First-principles data

dizirconium silicide (I4/mcm) by optB86b-vdW => density of states within about 0.4 eV of the Fermi level 0.587 states/eV per atom
intermetallic MoWRh₄Cu₂ (Cmmm) by optB88-vdW => density of states within about 0.4 eV of the Fermi level 0.594 states/eV per atom, energy of mixing from WRh2Cu and MoRh2Cu in the I4/mmm structure -0.817 meV/atom
AlIn5P6 (P-31m) by DFT-LDA => density of states within about 0.4 eV of the Fermi level 0.350 states/eV per atom
intermetallic Sr₃Ca₃Ag₄Zn₂ (C2/m) by BEEF-vdW => density of states within about 0.4 eV of the Fermi level 0.740 states/eV per atom
intermetallic Ta₂NbRu₆Pt₃ (C2/m) by GGA-PBEsol => density of states within about 0.4 eV of the Fermi level 0.729 states/eV per atom, shear modulus (Hill average) 177.1 GPa, Young's modulus (Hill average) 445.6 GPa, highest zone-centre vibration of the computed cell 237.1 cm⁻¹, energy of mixing from NbRu2Pt and TaRu2Pt in the P4/mmm structure -0.001 meV/atom, Poisson's ratio (Hill average) 0.258
In₂Al₂NSb₃ (Pmm2) by GGA-PBEsol => density of states within about 0.4 eV of the Fermi level 0.214 states/eV per atom, shear modulus (Hill average) 21.87 GPa, Young's modulus (Hill average) 58.09 GPa, Poisson's ratio (Hill average) 0.328, longitudinal speed of sound in a polycrystal 3.963 km/s, transverse speed of sound in a polycrystal 2.006 km/s
intermetallic Ta₃NbGa₄ (Cm) by GGA-PBEsol => density of states within about 0.4 eV of the Fermi level 0.278 states/eV per atom, shear modulus (Hill average) 79.62 GPa, Young's modulus (Hill average) 208.4 GPa, highest zone-centre vibration of the computed cell 305.5 cm⁻¹, energy of mixing from NbGa and TaGa in the Cmcm structure -1.603 meV/atom, Poisson's ratio (Hill average) 0.309
InAl₅P₄Bi₂ (P3m1) by HSE => density of states within about 0.4 eV of the Fermi level 0.115 states/eV per atom
intermetallic TaV₂Pd₉ (P3̄m1) by LAK => density of states within about 0.4 eV of the Fermi level 0.760 states/eV per atom, spin polarisation near the Fermi level 79.42 %, largest spin moment on one atom 2.050 μB
Ti₃GaN₂ (titanium gallium nitride) (P6₃/mmc) by TM => density of states within about 0.4 eV of the Fermi level 0.481 states/eV per atom
intermetallic Sr₄Ag₃AuBi₄ (Cm) by HSE => density of states within about 0.4 eV of the Fermi level 0.034 states/eV per atom
intermetallic Fe₂Al₃ (P3̄m1) by OFR2 => density of states within about 0.4 eV of the Fermi level 0.635 states/eV per atom, largest spin moment on one atom 1.921 μB
Nb₃SeTe₈ (C2/m), under +3.38% shear between [100] and [010] by r²SCAN => density of states within about 0.4 eV of the Fermi level 0.636 states/eV per atom
MgCu4P2 (P42/mnm), -1.6% biaxial strain in the (001) plane by GGA-PBEsol => density of states within about 0.4 eV of the Fermi level 0.159 states/eV per atom, energy relative to the unstrained cell 3.694 meV/atom, mean in-plane stress, positive in tension -2.853 GPa
TaNb2W3 (P4/mmm) by r²SCAN+SOC => density of states within about 0.4 eV of the Fermi level 0.726 states/eV per atom
AlB₂P₃ (P3m1), pressurized to 10 GPa by HSE => density of states within about 0.4 eV of the Fermi level 0.102 states/eV per atom